GeSb2S4 (I-4m2); GGA-PBEsol; mean atomic volume: 22.4 Å³ per atom
Co2AlSi2 (P-3m1, trigonal); r²SCAN; mean atomic volume: 12.0 Å³ per atom
BaMgF4 (Cmcm), +2% uniaxial strain along [010]; GGA-PBEsol; strain energy per atom: 0.773 meV atom⁻¹; uniaxial stress (tension positive): 1.188 GPa
wurtzite aluminum nitride (P63mc, hexagonal), +1.12% shear strain between [11-20] and [1-100]; HLE17; conduction-band effective mass: 0.33 m0